Calculated properties

Formula  Space group  System  Method  Density of states N(E) averaged over approximately EF ± 0.4 eV [states/eV per atom]  Energy relative to the unstrained structure [meV atom⁻¹]  Mean in-plane normal stress in the tension-positive convention [GPa]
tetragonal Zr₂Sc₈CdMg  #139  under biaxial strain of +1.6% in the (110) plane  HSE  1.052  5.178  2.108